## chalcopyrite CdGeP$_2$ (space group I$\bar{4}$2d, No. 122), N$_{\mathrm{P}}$ defect, 1 in every 16 substituted
HSE06 results
substitution energy: 1.3 eV

## MgY$_3$O (space group C2/m, No. 12), C$_{\mathrm{O}}$ defect, 1 in every 7 substituted
r2SCAN+rVV10 results
N(E) within ~0.4 eV of E$_F$: 0.639 states/eV per atom